First-principles data

r2SCAN+rVV10 predicts that an unsupported 6-cation-layer Hf0.5Zr0.5O2 (100) slab cleaved from the antipolar Pbca phase (Miller indices referred to a 10.0 × 5.2 × 5.1 Å cell, alternating Hf and Zr planes, 1 O replaced by NH per 27 Å² cell on each surface) (remark: not checked against measurements) has an average bond length in cation layer 1 from the surface (averaged over both surfaces) of 2.097 Å, an average bond length in cation layer 2 from the surface (averaged over both surfaces) of 2.112 Å and an average bond length in cation layer 3 from the surface (averaged over both surfaces) of 2.140 Å. r2SCAN+rVV10 gives a free-standing ZrO2 slab (parent phase: tetragonal P42/nmc, orientation: (100), cation layers: 5) (indexing cell: 3.6 × 3.6 × 5.2 Å, adsorbates: none) (remark: not checked against measurements) an average bond length in cation layer 1 from the surface (averaged over both surfaces) of 2.124 Å, an average bond length in cation layer 2 from the surface (averaged over both surfaces) of 2.176 Å and an average bond length in cation layer 3 from the surface (averaged over both surfaces) of 2.126 Å. r2SCAN+rVV10 gives a free-standing (110) slab of polar orthorhombic (Pca21) HfO2 with 7 cation layers (bulk polarization along c, pristine surfaces) (remark: not checked against measurements) an average bond length d_avg in cation layer 1 counted from the side where the vacuum level is higher of 2.034 Å, an average bond length d_avg in cation layer 2 counted from the side where the vacuum level is higher of 2.132 Å, an average bond length d_avg in cation layer 3 counted from the side where the vacuum level is higher of 2.130 Å, an average bond length d_avg in cation layer 4 counted from the side where the vacuum level is higher of 2.132 Å, an average bond length d_avg in cation layer 5 counted from the side where the vacuum level is higher of 2.126 Å and an average bond length d_avg in cation layer 6 counted from the side where the vacuum level is higher of 2.126 Å.